Calculated properties

lanthanum magnesium cobalt antimonide La2MgCoSb [#123]; r2SCAN+rVV10; incompressibility: 60 GPa